First-principles data

compound & symmetry & case & experimental value & functional & result \\
\hline
TiHf2TaSe8 & P2/m & vanadium substitutional on Hf (site 1 of 2), 1 of 4 replaced & - & HSE06+D3(BJ) & net spin moment of the cell 1.454 μB; largest spin moment on one atom 1.860 μB \\
CdI2-type vanadium ditelluride & - & - & a = 3.689, c = 6.405 Å (CdI2 type) & r²SCAN+D3(BJ) & lattice constant a 3.696 Å; lattice constant c 6.498 Å \\
Ti2Mo6CN3 & C2 & - & - & HISS & density of states within about 0.4 eV of the Fermi level 0.333 states/eV per atom \\
SnCuCr4Se8 & I-4m2 & Te_Se (next to 3 Cr and 1 Cu), 1 of 16 replaced & - & PBEsol & density of states within about 0.4 eV of the Fermi level 0.255 states/eV per atom; spin polarisation near the Fermi level 38.05 %; net spin moment of the cell 22.73 μB; largest spin moment on one atom 2.852 μB \\
Y4NiPd15P8 & C2 & - & - & r2SCAN & density of states within about 0.4 eV of the Fermi level 0.379 states/eV per atom \\
ZrTa3Ir4Si4 & Pm & - & - & LDA & density of states within about 0.4 eV of the Fermi level 0.422 states/eV per atom \\
Ga2Al2P3As (11-20) surface & P3m1 & 5.8 Å thin film & - & HISS+SOC & ionization potential 6.34 eV \\
Sc10Sb3Te3 & P-62m & Bi substituting for Sc (next to 3 Sb, 2 Sc and 3 Te), 1 in 20 & - & r2SCAN & substitution energy 2.07 eV \\
ScAuAg & - & (100)-oriented slab, roughly 9 Å in thickness, outermost Ag sites occupied by Zn & - & PBEsol & mean distance to the nearest neighbour 2.721 Å; height between the outermost atoms 6.847 Å; distance from a replaced site to the nearest atom of the rest of the film 2.679 Å \\
RuZn4 (1 1 0) surface & I4/m & 17.7 Å thin film & - & PBEsol & theoretical band gap 0.00 eV \\
VW2TaS8 & P3m1 & neutral O interstitial, 36-atom cell & - & rVV10 & density of states within about 0.4 eV of the Fermi level 0.313 states/eV per atom; spin polarisation near the Fermi level -15.62 %; net spin moment of the cell 2.962 μB; largest spin moment on one atom 0.808 μB \\
Ag2SnSTe2 & Cmc21 & - & - & r²SCAN+D3(BJ) & onset of strong absorption (10 per μm) 1.091 eV; reflectance at 589 nm 29.54 %; refractive index at 589 nm 2.925; extinction coefficient at 589 nm 1.095; refractive index at 193 nm 1.713; extinction coefficient at 193 nm 1.871 \\
hafnium triselenide & - & I_Se (3-fold site) in a sheet, 1 of 48 replaced & - & r2SCAN & lattice constant a 3.746 Å; lattice constant b 5.432 Å; height between the outermost atoms 6.532 Å; mean distance from the doped site to its nearest neighbour 2.802 Å; change in area per atom -0.368 % \\
Cs2LiCrBr6 (10-10) surface & P-3m1 & 6.4 Å thin film & - & r2SCAN & surface energy 0.12 J/m2 \\
Ag2HgGeSe2Te2 (1 1 0) surface & Fmm2 & 9.2 Å thin film & - & HSE06 & electron affinity 4.02 eV \\
ordered In0.4Al0.6P & Cm & - & - & HSE06 & theoretical widest gap near the Fermi level 2.231 eV; theoretical gap between filled and empty levels 2.231 eV \\